{"compound": "La₃PtCu₂In₃", "space_group": "P6̄2m", "method": "DFT (r2SCAN)", "average volume per atom [Å^3/atom]": 23.8}
{"compound": "Na₃CeV₂Se₆", "space_group": "C2/m", "method": "DFT (r2SCAN)", "average volume per atom [Å^3/atom]": 22.9}
{"compound": "Ca₂Pd₃Cu", "space_group": "R3̄m", "method": "DFT (r2SCAN)", "average volume per atom [Å^3/atom]": 18.2}
{"compound": "CdIn₂NpCl₈", "space_group": "P2/m", "method": "r2SCAN+U", "average volume per atom [Å^3/atom]": 32.0}
{"compound": "Sr₂Ca₃Ga₅Si₅", "space_group": "P6̄m2", "method": "DFT (r2SCAN)", "average volume per atom [Å^3/atom]": 22.4}
{"compound": "Mg₂TeI₂", "space_group": "R3̄m", "method": "r2SCAN+rVV10", "average volume per atom [Å^3/atom]": 31.0}
{"compound": "Ho₃Rh₃Ga₈", "space_group": "Immm", "method": "DFT (r2SCAN)", "average volume per atom [Å^3/atom]": 17.6}
{"compound": "Mg₂NbIr₅B₂", "space_group": "P4/mbm", "method": "DFT (r2SCAN)", "average volume per atom [Å^3/atom]": 13.6}
{"compound": "K₂LuIrO₆", "space_group": "Fm3̄m", "method": "DFT (r2SCAN)", "average volume per atom [Å^3/atom]": 13.5}
{"compound": "TiTeSe", "space_group": "P21/m", "method": "r2SCAN+rVV10", "average volume per atom [Å^3/atom]": 25.2}
{"compound": "AgAu6Ge", "space_group": "P4/mmm", "method": "DFT (r2SCAN)", "average volume per atom [Å^3/atom]": 17.6}
{"compound": "Y₅SbSe₄", "space_group": "Immm", "method": "r2SCAN+rVV10", "average volume per atom [Å^3/atom]": 24.8}
{"compound": "Rb₃Ho₂ErO₆", "space_group": "C2/m", "method": "DFT (r2SCAN)", "average volume per atom [Å^3/atom]": 16.7}
{"compound": "C₁₀H₁₀ClNO₄", "space_group": "P2₁/m", "method": "r2SCAN+rVV10", "average volume per atom [Å^3/atom]": 9.5}
{"compound": "Sr2Cu2In", "space_group": "Cmmm", "method": "DFT (r2SCAN)", "average volume per atom [Å^3/atom]": 26.1}
{"compound": "RbLi₄Ag₃F₁₂", "space_group": "Im3̄", "method": "DFT (r2SCAN)", "average volume per atom [Å^3/atom]": 11.5}